DFT results

Al-terminated θ-CuAl2(110) / 4 atomic planes of bcc Ta(110) / Al-terminated θ-CuAl2(110) junction, bottom layer first, near-coincidence cell with 4, 10 and 4 surface unit cells, strain no more than 1.8%, twist angles between neighbouring crystals' close-packed directions θ1 = 3°, θ2 = 3°; RPBE (remark: the same calculation in r2SCAN missed its lab check; an idealized interface; a layer is distorted or partly rebuilt; a lower structure may exist); work of adhesion of the interface between Ta and the upper CuAl₂ 2.66 J/m2
L12 Al3Sc(111) / 4 atomic planes of bcc W(110) / L12 Al3Sc(111) junction, stacked bottom to top, 3:12:3 surface unit cells, max. strain 2.6%, parallel close-packed directions, aligned electrodes; DFT (r2SCAN) (remark: this method missed its lab check; an idealized interface); work of adhesion of the interface between W and the upper Al₃Sc 4.03 J/m2
bcc-W(110)/B1-TiN(001)/bcc-W(110) trilayer with 6 atomic layers of TiN, bottom layer first, near-coincidence cell with 15, 12 and 15 surface unit cells, strain no more than 2.2%, twist angles between neighbouring crystals' close-packed directions θ1 = 8°, θ2 = 8°; DFT (r2SCAN) (remark: this method missed its lab check; an idealized interface); work of adhesion Wad of the interface between TiN and the top W layer 2.49 J/m2
coincidence interface of Al3Sc(111) with Ru(0001), CSL-type match of 3:13 surface cells, in-plane rotation 16.1°, Ru strain 2.7% and 2.7%; DFT (r2SCAN) (remark: this method missed its lab check; an idealized interface); work of adhesion of the interface 3.97 J/m2
hcp Ru(0001) / N-terminated rocksalt TiN(111) (3 atomic planes) / hcp Ru(0001), bottom layer first, near-coincidence cell with 9, 7 and 9 surface unit cells, strain no more than 1.6%, twist angles between neighbouring crystals' close-packed directions θ1 = 19°, θ2 = 19°; RPBE (remark: the same calculation in r2SCAN missed its lab check; an idealized interface); work of adhesion Wad of the interface between TiN and the top Ru layer 1.71 J/m2
L12 Al3Sc(111) / 3 atomic planes of N-terminated rock-salt TiN(111) / L12 Al3Sc(111) junction, stacked bottom to top, 1:4:1 surface unit cells, max. strain 2.3%, parallel close-packed directions, aligned electrodes; DFT (r2SCAN) (remark: this method missed its lab check; an idealized interface); work of adhesion of the top Al₃Sc on TiN 3.82 J/m2
hcp ruthenium(0001) / CsCl-structured IrAl(110), lowest layer listed first, 10 and 5 surface cells matched, strain within 2.4%, close-packed rows parallel; DFT (r2SCAN) (remark: this method missed its lab check; an idealized interface); adhesion work of IrAl atop Ru 4.17 J/m2
the bcc Mo(110) / D513 Pd2Al3(11-20) junction, listed from the bottom up, matched at 11:2 surface cells, strained by up to 0.6%, each crystal's close-packed rows turned from the last one's by 8°; DFT-PBEsol (remark: the same calculation in r2SCAN missed its lab check; an idealized interface); adhesion work of Pd₂Al₃ atop Mo 3.44 J/m2
the FeB-type TiSi(010) / 4 atomic planes of hcp Ru(0001) / FeB-type TiSi(010) junction, listed from the bottom up, matched at 3:15:3 surface cells, strained by up to 2.1%, each crystal's close-packed rows turned from the last one's by 8° then 8°; DFT (r2SCAN) (remark: this method missed its lab check; an idealized interface; it has moments that may be an artifact; a lower structure may exist); work of adhesion of the interface between Ru and the upper TiSi 4.25 J/m2
fcc Cu(111) / one sheet of 2H-TaS2 / fcc Cu(111) junction, listed from the bottom up, matched at 12:7:12 surface cells, strained by up to 0.4%, each crystal's close-packed rows turned from the last one's by 11° then 11°, the two leads aligned, taking the sheet's zigzag rows; rev-vdW-DF2 (remark: the same calculation in r2SCAN missed its lab check; an idealized interface); work of adhesion (between the 2H-TaS2 and the upper Cu) 1.23 J/m²
L12 Al3Sc(111) / C11b MoSi2(110) junction, stack given from the bottom upwards, 4:7 matched surface cells, coherency strain up to 1.8%, azimuthal misorientation 10° between successive crystals' close-packed rows; DFT-PBEsol (remark: the same calculation in r2SCAN missed its lab check; an idealized interface); MoSi₂-on-Al₃Sc work of adhesion 2.65 J/m2
the coincidence interface of IrAl(110) with Ta-terminated WC-type TaN(0001), matched at 9:16 surface cells, rotated by 5.9°, TaN strained by -0.4% and -4.2%; DFT-PBEsol (remark: the same calculation in r2SCAN missed its lab check; an idealized interface; the partner is strained, as a thick film wouldn't be); work of adhesion of the interface 4.89 J/m2
the CsCl-type RuAl(110) / 7 atomic planes of N-terminated rock-salt TiN(111) / CsCl-type RuAl(110) junction, listed from the bottom up, matched at 6:10:6 surface cells, strained by up to 1.6%, each crystal's close-packed rows turned from the last one's by 19° then 19°; DFT (r2SCAN) (remark: this method missed its lab check; an idealized interface; it has moments that may be an artifact); work of adhesion of the top RuAl on TiN 2.77 J/m2
Mo (bcc)/OsAl (CsCl prototype) junction with both layers (110)-oriented, lowest layer listed first, 4 and 2 surface cells matched, strain within 2.6%, close-packed rows parallel; DFT-PBEsol (remark: the same calculation in r2SCAN missed its lab check; an idealized interface); adhesion work of OsAl atop Mo 5.95 J/m2
fcc Cu(111) / 1 atomic plane of bcc Ta(110) / fcc Cu(111) junction, written from the bottom layer up, lattice-matched with 14:10:14 surface cells, strains up to 2.1%, close-packed rows misoriented by 9° at the lower interface and 9° at the upper, upper lead in the same crystal orientation as the lower; DFT-PBEsol (remark: the same calculation in r2SCAN missed its lab check; an idealized interface; a layer is distorted or partly rebuilt; a lower structure may exist); work of adhesion Wad at the Ta/upper Cu interface 4.15 J/m2
the fcc Al(111) / CsCl-type RuAl(110) junction, listed from the bottom up, matched at 13:7 surface cells, strained by up to 1.2%, close-packed rows parallel; DFT-PBEsol (remark: the same calculation in r2SCAN missed its lab check; an idealized interface); adhesion work of RuAl atop Al 3.88 J/m2
junction of (0001)-oriented hcp titanium with (110)-oriented bcc tungsten, lowest layer listed first, 14 and 15 surface cells matched, strain within 1%, close-packed rows parallel; DFT (r2SCAN) (remark: this method missed its lab check; an idealized interface); W_adh, W on Ti 5.22 J/m2
fcc Rh(111) / 1 atomic plane of bcc Ta(110) / fcc Rh(111) junction, bottom layer first, near-coincidence cell with 11, 9 and 11 surface unit cells, strain no more than 0.4%, twist angles between neighbouring crystals' close-packed directions θ1 = 5°, θ2 = 5°, leads mutually twinned; DFT (r2SCAN) (remark: this method missed its lab check; an idealized interface; it has moments that may be an artifact); work of adhesion Wad at the Ta/upper Rh interface 5.88 J/m2
C11b MoSi2(110) / C54 TiSi2(001) junction, listed from the bottom up, strained by up to 2.8%, close-packed rows parallel, with a the shortest axis and c the longest; DFT-PBEsol (remark: the same calculation in r2SCAN missed its lab check; an idealized interface); TiSi₂-on-MoSi₂ work of adhesion 4.44 J/m2
coincidence interface of Cu(111) with C-terminated 3C-SiC(-1-1-1), coincidence-site match of 13:9 surface cells, θ = 13.9°, SiC strain -1.4%, -1.4%; DFT-PBEsol (remark: the same calculation in r2SCAN missed its lab check; an idealized interface); work of adhesion of the interface 3.66 J/m2
C54 TiSi2(001) / one sheet of graphene / C54 TiSi2(001) junction, listed from the bottom up, matched at 1:4:1 surface cells, strained by up to 1.8%, each crystal's close-packed rows turned from the last one's by 29° then 29°, with a the shortest axis and c the longest, taking the sheet's zigzag rows; rev-vdW-DF2 (remark: the same calculation in r2SCAN missed its lab check; an idealized interface); work of adhesion (between the graphene and the upper TiSi2) 0.54 J/m²
bcc-V(110)/fcc-Rh(111) heterostructure, bottom → top, ε_max = 2.5%, close-packed rows ∥; RPBE (remark: the same calculation in r2SCAN missed its lab check; an idealized interface); W_adh, Rh on V 5.01 J/m2
hcp Ru(0001) / Al3-terminated C15 Al2La(111) junction, stack given from the bottom upwards, 13:3 matched surface cells, coherency strain up to 1.1%, azimuthal misorientation 16° between successive crystals' close-packed rows; DFT-PBEsol (remark: the same calculation in r2SCAN missed its lab check; an idealized interface); adhesion work of Al₂La atop Ru 3.85 J/m2
fcc Cu(111)/hcp Ru(0001)/fcc Cu(111) junction with 2 atomic layers of Ru, written from the bottom layer up, lattice-matched with 13:12:13 surface cells, strains up to 1.8%, close-packed rows misoriented by 16° at the lower interface and 16° at the upper, upper lead in the same crystal orientation as the lower; DFT-PBEsol (remark: the same calculation in r2SCAN missed its lab check; an idealized interface); work of adhesion Wad at the Ru/upper Cu interface 3.57 J/m2